TaVN2 in P-6m2, (11-20) surface, 5.7 Å film
functional: MACE-MPA-0 (machine-learned potential)
γ_surf: 1.9 J/m²

Fe3Co2Ni in Cmmm, (010) surface, 11.7 Å film
functional: PBE
γ_surf: 2.3 J/m²